First-principles data

ωB97M-V/SMD//B3LYP-D4 gives the aqueous cleavage of the Si-N bond of Si(NH2)2F-NHSiH3 (a cluster model of silicon nitride) by water (3 further explicit waters, in pure water, associative path) (remark: this method missed its lab check; the vibrations don't confirm a saddle) a relative Gibbs energy of transition state 5 (Si–N scission, 25 °C, separated reactants = 0) of 20.4 kJ mol⁻¹.